DFT results

| crystal | symmetry | method | optical birefringence | refractive index n |
|---|---|---|---|---|
| Lu2TaReN6 | Pc, No. 7 | r2SCAN, of the electrons alone, at long wavelengths | 0.216 | 3.694 |
| Cs2NaSbSe4 | I-42m, No. 121 | r2SCAN, of the electrons alone, at long wavelengths | 0.010 | 2.085 |